According to r2SCAN+rVV10 on rescaled r2SCAN geometries, interstitial Cl in Al3Sc in Pm-3m (under 1 bar of Cl2, if no compound forms) (remark: not checked against measurements) has a log₁₀ solubility of Cl (Cl/host atomic ratio) at 100 °C of -47.3, a log₁₀ solubility of Cl (Cl/host atomic ratio) at 400 °C of -27.7 and a log₁₀ solubility of Cl (Cl/host atomic ratio) at 800 °C of -18.6.
According to PBEsol on rescaled r2SCAN geometries, an interstitial chlorine atom (Clᵢ) in Ta₂N in P3̄1m, no. 162 (Cl takes a site of N and pushes that atom out, under 1 bar each of HCl and H2, if no compound forms) (remark: not checked against measurements; the lowest interstitial has a host atom off its site, which may take a high barrier to reach) has a log₁₀ solubility of Cl (Cl/host atomic ratio) at 100 °C of -85.0, a log₁₀ solubility of Cl (Cl/host atomic ratio) at 400 °C of -49.7 and a log₁₀ solubility of Cl (Cl/host atomic ratio) at 800 °C of -33.2.
At the RPBE on rescaled r2SCAN geometries level, interstitial Cl in Rh in Fm-3m (under 1 bar of Cl2, if no compound forms) (remark: not checked against measurements; the small cell strains the interstitial, raising its energy) shows a log₁₀ solubility of Cl (Cl/host atomic ratio) at 100 °C of -77.3, a log₁₀ solubility of Cl (Cl/host atomic ratio) at 400 °C of -45.1 and a log₁₀ solubility of Cl (Cl/host atomic ratio) at 800 °C of -30.2.
According to RPBE, one chlorine atom captured by a single vacancy in Ni in Fm3̄m, no. 225 (ferromagnetic, vacancies in equilibrium, under 1 bar of Cl2, if no compound forms) (remark: not checked against measurements) has a log₁₀ solubility of Cl (Cl/host atomic ratio) at 100 °C of -37.3, a log₁₀ solubility of Cl (Cl/host atomic ratio) at 400 °C of -21.9 and a log₁₀ solubility of Cl (Cl/host atomic ratio) at 800 °C of -14.7.
According to r2SCAN, an interstitial chlorine atom (Clᵢ) in ScAl in Pm3̄m, no. 221 (under 1 bar each of HCl and H2, if no compound forms) (remark: not checked against measurements) has a log₁₀ solubility of Cl (Cl/host atomic ratio) at 100 °C of -29.8, a log₁₀ solubility of Cl (Cl/host atomic ratio) at 400 °C of -18.8 and a log₁₀ solubility of Cl (Cl/host atomic ratio) at 800 °C of -13.6.
At the PBEsol on rescaled r2SCAN geometries level, one chlorine atom captured by a single vacancy in W in Im3̄m, no. 229 (vacancies in equilibrium, under 1 bar of Cl2, if no compound forms) (remark: not checked against measurements) shows a log₁₀ solubility of Cl (Cl/host atomic ratio) at 100 °C of -55.6, a log₁₀ solubility of Cl (Cl/host atomic ratio) at 400 °C of -32.4 and a log₁₀ solubility of Cl (Cl/host atomic ratio) at 800 °C of -21.5.
At the r2SCAN+rVV10 on rescaled r2SCAN geometries level, one chlorine atom captured by a single vacancy in Ta in Im3̄m, no. 229 (vacancies in equilibrium, under 1 bar each of HCl and H2, if no compound forms) (remark: not checked against measurements) shows a log₁₀ solubility of Cl (Cl/host atomic ratio) at 100 °C of -35.4, a log₁₀ solubility of Cl (Cl/host atomic ratio) at 400 °C of -21.5 and a log₁₀ solubility of Cl (Cl/host atomic ratio) at 800 °C of -14.9.
According to r2SCAN, an interstitial chlorine atom (Clᵢ) in Ir in Fm3̄m, no. 225 (under 1 bar of Cl2, if no compound forms) (remark: not checked against measurements; the small cell strains the interstitial, raising its energy) has a log₁₀ solubility of Cl (Cl/host atomic ratio) at 100 °C of -117.4, a log₁₀ solubility of Cl (Cl/host atomic ratio) at 400 °C of -67.3 and a log₁₀ solubility of Cl (Cl/host atomic ratio) at 800 °C of -44.1.
According to r2SCAN, one chlorine atom captured by a single vacancy in Cu in Fm3̄m, no. 225 (vacancies in equilibrium, under 1 bar of Cl2, if no compound forms) (remark: not checked against measurements) has a log₁₀ solubility of Cl (Cl/host atomic ratio) at 100 °C of -26.0, a log₁₀ solubility of Cl (Cl/host atomic ratio) at 400 °C of -15.9 and a log₁₀ solubility of Cl (Cl/host atomic ratio) at 800 °C of -11.1.
According to PBEsol on rescaled r2SCAN geometries, an interstitial chlorine atom (Clᵢ) in TaN in P6̄2m, no. 189 (Cl takes a site of N and pushes that atom out, under 1 bar each of HCl and H2, if no compound forms) (remark: not checked against measurements; the small cell strains the interstitial, raising its energy) has a log₁₀ solubility of Cl (Cl/host atomic ratio) at 100 °C of -104.5, a log₁₀ solubility of Cl (Cl/host atomic ratio) at 400 °C of -60.3 and a log₁₀ solubility of Cl (Cl/host atomic ratio) at 800 °C of -39.6.
At the RPBE on rescaled r2SCAN geometries level, interstitial Cl in TiN in Fm-3m (Cl takes a site of N and pushes that atom out, under 1 bar each of HCl and H2, if no compound forms) (remark: not checked against measurements; the small cell strains the interstitial, raising its energy) shows a log₁₀ solubility of Cl (Cl/host atomic ratio) at 100 °C of -127.9, a log₁₀ solubility of Cl (Cl/host atomic ratio) at 400 °C of -72.9 and a log₁₀ solubility of Cl (Cl/host atomic ratio) at 800 °C of -47.3.
According to PBEsol on rescaled r2SCAN geometries, interstitial Cl in Ru in P63/mmc (under 1 bar each of HCl and H2, if no compound forms) (remark: not checked against measurements; the small cell strains the interstitial, raising its energy) has a log₁₀ solubility of Cl (Cl/host atomic ratio) at 100 °C of -108.0, a log₁₀ solubility of Cl (Cl/host atomic ratio) at 400 °C of -62.4 and a log₁₀ solubility of Cl (Cl/host atomic ratio) at 800 °C of -41.1.